Calculated properties

formula, space group, case, method, remark, result
B1 zirconium(III) nitride, -, "V_Zr-mediated In_Zr diffusion, path: the lowest for long-range travel", DFT (r2SCAN), not checked against measurements, activation energy for migration 4.38 eV
cubic aluminium arsenide, -, "interstitial Zn diffusion, path: the lowest for long-range travel, charge 0", DFT-PBEsol, not checked against measurements, activation energy for migration 0.99 eV
orthorhombic TiSi (titanium monosilicide), #62, "Bi diffusion via vacancies, on Si's site, paired with a vacancy of Si, axes b < c < a", optB86b-vdW on r2SCAN geometries, not checked against measurements; an upper bound; activation energies built on it missed their lab check, "migration barrier Em (∥ [010]) 3.66 eV; upper bound on the 3D migration barrier 4.24 eV; peak energy of the highest impurity–vacancy exchange step, measured from the most strongly bound impurity–vacancy pair 0.31 eV"
hexagonal Ti₃SiC₂ (titanium carbosilicide), #194, "Zr diffusion via vacancies, on Si's site, paired with a vacancy of Si", optB86b-vdW on r2SCAN geometries, not checked against measurements; activation energies built on it missed their lab check, "barrier to migration parallel to the (001) plane 0.99 eV; peak energy of the highest impurity–vacancy exchange step, measured from the most strongly bound impurity–vacancy pair 0.99 eV"
trigonal Ta₂N (tantalum heminitride), #162, "Be diffusion via vacancies, on Ta's site, paired with a vacancy of Ta", PBEsol on r2SCAN geometries, not checked against measurements; activation energies built on it missed their lab check, "barrier to migration parallel to the (001) plane 3.21 eV; upper bound on the 3D migration barrier 3.41 eV; peak energy of the highest impurity–vacancy exchange step, measured from the most strongly bound impurity–vacancy pair 3.21 eV"
hexagonal Hf (hafnium metal), #194, "Pt diffusion via vacancies, on Hf's site, paired with a vacancy of Hf", DFT (r2SCAN), not checked against measurements, "barrier to migration parallel to the (001) plane 0.88 eV; upper bound on the 3D migration barrier 0.97 eV; peak energy of the highest impurity–vacancy exchange step, measured from the most strongly bound impurity–vacancy pair 0.88 eV; Eb(solute–vacancy), with Eb > 0 for attraction 0.16 eV"
IrO2, P42/mnm, "Au migration by the vacancy mechanism, on Ir's site, paired with a vacancy of Ir", PBEsol on r2SCAN geometries, not checked against measurements; a structure wasn't relaxed in its final electronic state; activation energies built on it missed their lab check, "barrier to migration parallel to the (001) plane 4.39 eV; upper bound on the 3D migration barrier 4.65 eV; peak energy of the highest impurity–vacancy exchange step, measured from the most strongly bound impurity–vacancy pair 3.59 eV"
hexagonal VN (vanadium(III) nitride), #187, "Rh diffusion via vacancies, on N's site, paired with a vacancy of N", optB86b-vdW on r2SCAN geometries, not checked against measurements; an upper bound; activation energies built on it missed their lab check, barrier to migration parallel to the (001) plane 3.77 eV; upper bound on the 3D migration barrier 3.93 eV